When Cs2PdI2F4 (C2/m) is calculated with PBE, the minimum distance from I to its nearest neighbors is 2.865 Å and the maximum distance from I to its first-shell neighbors is 2.998 Å.
When RbAu3PI (P3m1, No. 156) ([11-20], [0001] shear strain component = +3%) is calculated with PBEsol (remark: doubtful), the minimum distance from I to its nearest neighbors is 2.790 Å and the maximum distance from I to its first-shell neighbors is 2.836 Å.